DFT results

| Compound | Case | Functional | Remark | Activation energy relative to the separately adsorbed reactants [eV] |
|---|---|---|---|---|
| the reaction CH2CO* + O* → CHCO* + OH* on Pt(111) | - | rev-vdW-DF2 | this method missed its lab check | 1.23 |
| the reaction cyclo[CH(O)CH2CH2CHCHCH2CH2CH]* + O* → cyclo[CCH2CH2CH(O)CHCH2CH2CH]* + OH* on Rh(211) | - | optB88-vdW//rev-vdW-DF2 | the same calculation in rev-vdW-DF2 missed its lab check | 1.21 |
| SiCl* + H* → HCl* + Si* on Mo(111) | - | RPBE//rev-vdW-DF2 | probably too high; only an estimate, as no saddle converged; a reactant or product has no intact minimum | 1.13 |
| the reaction CCHCH2CC* + O* → CCHCHCC* + OH* on Ru(0001) | - | rev-vdW-DF2 | this method missed its lab check | 1.59 |
| elementary step AlH(CH3)2F* + TiF3* → Ti(CH3)F3* + AlH(CH3)F* on the Al-terminated (110) surface of γ-TiAl | - | r²SCAN+rVV10//rev-vdW-DF2 | the same calculation in rev-vdW-DF2 missed its lab check; the energy of spin polarization is rev-vdW-DF2's; the barrier may be too low, as DFT didn't follow the whole path; the slab's lower magnetic state isn't used | 0.20 |
| Ti(CH3)I3(a) + H(a) → TiI3(a) + CH4(a) on Al3Ti(110) (Al-terminated) | - | r²SCAN+rVV10//rev-vdW-DF2 | the same calculation in rev-vdW-DF2 missed its lab check; may include the slab's own magnetism; a lower path, on which other bonds change too, may exist | 1.24 |
| H2* + F* → HF* + H* on the aluminum-terminated (110) surface of Al3Ta | - | rev-vdW-DF2 | this method missed its lab check | 1.52 |
| surface reaction AlF(ads) + H(ads) → Al(ads) + HF(ads) on Al-terminated RuAl(100) | - | RPBE//rev-vdW-DF2 | a lower path, on which other bonds change too, may exist; a lower minimum lies just before the saddle | 2.20 |
| reaction Sc(N(CH3)2)2* + H* → Sc(N(CH3)2)* + HN(CH3)2* on Al/Sc-terminated Al3Sc(111) | - | r²SCAN+rVV10//rev-vdW-DF2 | the same calculation in rev-vdW-DF2 missed its lab check; the saddle is only one stage's, and another may be higher; DFT didn't follow the whole path | 1.37 |
| reaction of adsorbed CH with adsorbed O to form adsorbed OH and adsorbed C on W(110) | - | RPBE//rev-vdW-DF2 | - | 2.35 |
| reaction hfac* + O* → CF3C(O)CC(CF3)O* + OH* on Ir(111) | hfac: hexafluoroacetylacetonate | rev-vdW-DF2 | this method missed its lab check | 1.19 |
| the reaction Cu(hfac)* + O* → Cu(CF3C(O)CC(CF3)O)* + OH* on Cu(111) | hfac: hexafluoroacetylacetonate | optB88-vdW//rev-vdW-DF2 | the same calculation in rev-vdW-DF2 missed its lab check | 1.69 |